According to PBE+D3, OsO₄ (C2/c) has a calculated least direct gap of 3.44 eV. At the r2SCAN level, Nb₅Si₃ (I4/mcm) shows a cohesive energy of 6.49 eV per atom.